| compound | space group | system | functional | calculated E_gap [eV] |
|---|---|---|---|---|
| rhombohedral MgZrN2 | R-3m, no. 166 | at a pressure of 15 GPa | vdW-DF-C09 | 0.87 |
| La2NiCu | Amm2 | on the lattice of La2PdCu | DFT-PBEsol | 0.00 |
| orthorhombic Hg2TiSe2S2 | Fmm2, no. 42 | - | PBEsol+DMFT | 0.98 |
| tetragonal Pd5SnSe2 | I4/mmm, no. 139 | (001) in-plane biaxial strain of +3% | r2SCAN+D3(BJ) | 0.00 |